crystal, symmetry, theory, volume [Å³/atom]
Tl2ZnSnS4, I-42m, r2SCAN+rVV10, 24.3